First-principles data

Task: estimate the DFT-r2SCAN result for Li3 P4 Y3 (R-3m).
Answer: magnetic moment per atom 0.0 μ_B/atom

Task: estimate the DFT-r2SCAN result for Ba2 Co1 Fe1 O5 (Pma2).
Answer: magnetic moment per atom 0.0 μ_B/atom

Task: estimate the DFT-PBE result for Ba1 Cr2 Se4 Sr1 (Pmmn).
Answer: magnetic moment per atom 0.0 μ_B/atom

Q: What does r²SCAN+U give for Rb2CrO3 (C2/c) (remark: the magnetic order is undecided)?
A: The magnetic moment per atom is 0.3 μ_B/atom.

Task: estimate the DFT-r2SCAN result for Co4 Nb1 Pt5 (Pmmm).
Answer: magnetic moment per atom 0.8 μ_B/atom

Q: What does r²SCAN+D4 give for Br3 Cl6 Sb1 (C2)?
A: The magnetic moment per atom is 0.0 μ_B/atom.

Task: estimate the r²SCAN+rVV10 result for Br2 Ca1 I1 Tl1 (Pnma).
Answer: magnetic moment per atom 0.0 μ_B/atom

Q: What does DFT-r2SCAN give for Au1 Cs3 Pb4 (Pmmn)?
A: The magnetic moment per atom is 0.0 μ_B/atom.

Q: What does r²SCAN+U give for Al1 Cs2 Ni1 O4 (I-4)?
A: The magnetic moment per atom is 0.0 μ_B/atom.

Task: estimate the DFT-PBE result for Ge2 Ir3 Lu1 (P6/mmm).
Answer: magnetic moment per atom 0.0 μ_B/atom

Q: What does DFT-r2SCAN give for In1 Ni2 Zr2 (P4/mbm)?
A: The magnetic moment per atom is 0.0 μ_B/atom.

Task: estimate the HSEsol result for BaCuSb (P63/mmc).
Answer: magnetic moment per atom 0.0 μ_B/atom

Task: estimate the r²SCAN+rVV10 result for Be1 P2 Rb2 (Cmc21).
Answer: magnetic moment per atom 0.0 μ_B/atom

Task: estimate the DFT-r2SCAN result for Hf2 N4 U1 Zr1 (P-6m2).
Answer: magnetic moment per atom 0.3 μ_B/atom

Q: What does r²SCAN+U give for Cr1 Mg2 O4 (Fd-3m)?
A: The magnetic moment per atom is 0.0 μ_B/atom.

Task: estimate the DFT-r2SCAN result for Cr2 Ni1 Se4 (C2/m).
Answer: magnetic moment per atom 0.0 μ_B/atom

Q: What does r²SCAN+rVV10 give for Cs2 S6 Sb2 Sn1 (P-3)?
A: The magnetic moment per atom is 0.0 μ_B/atom.

Q: What does HSE06+D3 give for Lu2 Pb1 Se4 (Cmcm)?
A: The magnetic moment per atom is 0.0 μ_B/atom.

Q: What does r²SCAN+U give for F5 Lu1 Mo1 (P4/m)?
A: The magnetic moment per atom is 0.0 μ_B/atom.

Task: estimate the DFT-r2SCAN result for Bi1 K5 O5 (C2/m).
Answer: magnetic moment per atom 0.0 μ_B/atom

Task: estimate the DFT-PBEsol result for Ag9 Al8 Ba2 (R-3m).
Answer: magnetic moment per atom 0.0 μ_B/atom

Task: estimate the r²SCAN+rVV10 result for Cs2 Hg1 Sn1 Te4 (I-42m).
Answer: magnetic moment per atom 0.0 μ_B/atom

Task: estimate the rev-vdW-DF2 result for Cs2 Ga1 Na1 P2 (Ibam).
Answer: magnetic moment per atom 0.0 μ_B/atom

Q: What does DFT-r2SCAN give for Cu9 O8 (Cmmm) (remark: the magnetic order is undecided)?
A: The magnetic moment per atom is 0.1 μ_B/atom.

Task: estimate the DFT-PBE result for CaGdBi (P63/mmc).
Answer: magnetic moment per atom 0.0 μ_B/atom

Q: What does r²SCAN+U give for Li1 O3 Sb1 Zn1 (P-1)?
A: The magnetic moment per atom is 0.0 μ_B/atom.

Q: What does DFT-PBE give for B3 Gd1 Mo1 (P21/m)?
A: The magnetic moment per atom is 0.0 μ_B/atom.

Q: What does DFT-r2SCAN give for La2Rh9Ga6 (P6/mmm)?
A: The magnetic moment per atom is 0.0 μ_B/atom.

Task: estimate the r²SCAN+U result for CrNbO4 (I41md).
Answer: magnetic moment per atom 0.0 μ_B/atom

Task: estimate the DFT-r2SCAN result for stannite Cu2HgSnTe4.
Answer: magnetic moment per atom 0.0 μ_B/atom

Q: What does DFT-r2SCAN give for Li1 Pt2 Ta1 (C2/m)?
A: The magnetic moment per atom is 0.0 μ_B/atom.

Task: estimate the DFT-r2SCAN result for La1 Rb1 S2 (R-3m).
Answer: magnetic moment per atom 0.0 μ_B/atom